Calculated properties

We ran DFT-PBEsol on Cu4NiPt3Sc4Sn4 (space group #215) ((001) biaxial strain, ε = +1%) and found that its near-Fermi-level density of states (DOS, window half-width ≈ 0.4 eV) is 0.362 states/eV per atom and its mean in-plane stress (negative in compression) is 0.200 GPa.

When NbW3S5Te3 (space group P3m1) (+1.5% biaxial strain in the (0001) plane) is calculated with HSE06+D3(BJ), the near-Fermi-level density of states (DOS, window half-width ≈ 0.4 eV) is 0.195 states/eV per atom.

We ran DFT (LDA) on GeSe3Sn2Te (space group #1) and found that its near-Fermi-level density of states (DOS, window half-width ≈ 0.4 eV) is 0.370 states/eV per atom.

We ran v2-sregTM on Ag2P4Pb3Zn2 (space group #164) (with the lattice vectors of Ca3Ag2Zn2P4) and found that its near-Fermi-level density of states (DOS, window half-width ≈ 0.4 eV) is 0.133 states/eV per atom.

We ran DFT-r2SCAN on Sc4TeS2 (space group Cmcm) (+1% biaxial strain in the (010) plane) and found that its near-Fermi-level density of states (DOS, window half-width ≈ 0.4 eV) is 0.580 states/eV per atom, its ΔE vs. the undeformed cell is 1.436 meV per atom and its mean in-plane stress (negative in compression) is 1.123 GPa.

We ran DFT-r2SCAN on Cu12Ga3Ge (space group #42) ((100) biaxial strain, ε = -0.5%) and found that its near-Fermi-level density of states (DOS, window half-width ≈ 0.4 eV) is 0.287 states/eV per atom, its ΔE vs. the undeformed cell is 0.676 meV per atom and its mean in-plane stress (negative in compression) is -1.447 GPa.

When Ba6Bi3N2 (space group #139) (-1% strain applied along the [110] axis) is calculated with DFT-HSE06 (remark: doubtful: it relaxed to a cell whose proportions differ from the given one's by over 8%), the near-Fermi-level density of states (DOS, window half-width ≈ 0.4 eV) is 0.642 states/eV per atom, the ΔE vs. the undeformed cell is 0.649 meV per atom and the uniaxial stress (+ tensile, − compressive) is -0.382 GPa.

We ran DFT-PBEsol on TaNb2Mo8 (space group C2/m) (+2% biaxial strain in the (001) plane, other dimensions held) and found that its near-Fermi-level density of states (DOS, window half-width ≈ 0.4 eV) is 0.545 states/eV per atom, its ΔE vs. the undeformed cell is 21.24 meV per atom and its mean in-plane stress (negative in compression) is 10.26 GPa.

When As2Fe2O7 (space group #14) (with the lattice vectors of Fe2P2O7) is calculated with DFT (LDA), the near-Fermi-level density of states (DOS, window half-width ≈ 0.4 eV) is 0.595 states/eV per atom, the spin polarisation of the electronic states near the Fermi level is -97.53 % and the largest local magnetic moment (spin contribution) is 3.466 μB.

When MnNi5Zn6 (space group #71) is calculated with BLYP, the near-Fermi-level density of states (DOS, window half-width ≈ 0.4 eV) is 0.437 states/eV per atom, the spin polarisation of the electronic states near the Fermi level is -24.05 % and the largest local magnetic moment (spin contribution) is 3.071 μB.

When HfN3Zr2 (space group #11) is calculated with DFT-PBEsol, the near-Fermi-level density of states (DOS, window half-width ≈ 0.4 eV) is 0.307 states/eV per atom, the GH is 163.1 GPa, the isotropic Young's modulus in the Voigt–Reuss–Hill (VRH) scheme is 408.0 GPa, the Voigt-Reuss-Hill Poisson ratio ν_VRH is 0.251, the longitudinal sound speed in the polycrystalline material is 7.164 km/s and the polycrystalline transverse sound velocity is 4.130 km/s.

When Cd5FeY (space group #123) ((110) biaxial strain, ε = -0.8%) is calculated with DFT-r2SCAN (remark: not the ground state), the near-Fermi-level density of states (DOS, window half-width ≈ 0.4 eV) is 0.603 states/eV per atom and the largest local magnetic moment (spin contribution) is 2.850 μB.

When Y3ScPt4Ag4 (space group Cm) is calculated with DFT-HSE06, the near-Fermi-level density of states (DOS, window half-width ≈ 0.4 eV) is 0.404 states/eV per atom.

When NiCo3Si8 (space group Cmmm) (-2.4% biaxial strain in the (001) plane) is calculated with DFT-r2SCAN, the near-Fermi-level density of states (DOS, window half-width ≈ 0.4 eV) is 0.252 states/eV per atom, the ΔE vs. the undeformed cell is 16.67 meV per atom and the mean in-plane stress (negative in compression) is -9.384 GPa.

When Pd3V (space group #221) (AFM ↑↑↓↓) is calculated with DFT (LDA), the near-Fermi-level density of states (DOS, window half-width ≈ 0.4 eV) is 1.295 states/eV per atom, the largest local magnetic moment (spin contribution) is 0.989 μB and the energy relative to the ferromagnetically initialized solution is 91.71 meV per V atom.

When HfZrGa2 (space group I-4m2) is calculated with DFT-PBEsol, the near-Fermi-level density of states (DOS, window half-width ≈ 0.4 eV) is 0.600 states/eV per atom.

When Pt3Se7TeZr (space group #156) (+3% strain applied along the [11-20] axis) is calculated with rev-vdW-DF2, the near-Fermi-level density of states (DOS, window half-width ≈ 0.4 eV) is 0.324 states/eV per atom, the ΔE vs. the undeformed cell is 6.780 meV per atom and the uniaxial stress (+ tensile, − compressive) is 3.215 GPa.

When MgCdRh8Zn4Ge2 (space group I4/mmm) is calculated with optPBE-vdW, the near-Fermi-level density of states (DOS, window half-width ≈ 0.4 eV) is 0.380 states/eV per atom.

We ran DFT-HSE06 on Sn3Pb3C4Ge2 (space group Pmm2) (-3% uniaxial strain along [100], other dimensions held) and found that its near-Fermi-level density of states (DOS, window half-width ≈ 0.4 eV) is 0.097 states/eV per atom.

When Bi2SbSe4 (space group #74) (with the lattice vectors of Bi2SbTe4) is calculated with DFT-PBEsol, the near-Fermi-level density of states (DOS, window half-width ≈ 0.4 eV) is 0.415 states/eV per atom.

When Se8VW3 (space group #25) is calculated with rev-vdW-DF2, the near-Fermi-level density of states (DOS, window half-width ≈ 0.4 eV) is 0.352 states/eV per atom.

We ran DFT-r2SCAN on C4MoSi3 (space group #42) (Amm2 configuration) and found that its near-Fermi-level density of states (DOS, window half-width ≈ 0.4 eV) is 0.505 states/eV per atom and its total-energy difference E − E(ordered Pmm2) is 91.03 meV per atom.

We ran MS-PBEl on ordered Hf0.5Zr0.5S1.25Te0.75 (space group #6) and found that its near-Fermi-level density of states (DOS, window half-width ≈ 0.4 eV) is 0.150 states/eV per atom.

We ran BEEF-vdW on NbNiSi (space group #62) and found that its near-Fermi-level density of states (DOS, window half-width ≈ 0.4 eV) is 0.635 states/eV per atom.